Simulation summary

RPBE-D3//r²SCAN+rVV10 predicts that Hf(NEt2)4 adsorbed on hydroxylated monoclinic ZrO2(-111), with 4.5 bridging OH per nm² (coverage 0.56 per nm², intact) (remark: not checked against measurements; at best metastable, as a reacted form is lower in r2SCAN+rVV10) has a ΔE_ads (negative means binding) of -1.48 eV.